First-principles data

The (100) face of tetragonal Tl2PtCl5Br (#107) (t_film = 13.8 Å) was studied in HSE06, where its electron affinity (EA) equals 4.91 eV. Within PBEsol, a (11-20) thin film of BeZnS2 (slab thickness ca. 7 Å, Miller indices {110} in the underlying cubic lattice, O substitution at the outermost S positions) is found to have an electron affinity (EA) of 3.44 eV. Within HSE06+D3(BJ), a two-dimensional structure of monoclinic NpSe3 (#11) (2-layer) (remark: doubtful) is found to have an electron affinity (EA) of 4.95 eV. The (100) face of tetragonal NaBGeO4 (#82) (t_film = 4.8 Å) was studied in LAK, where its electron affinity (EA) equals 1.08 eV.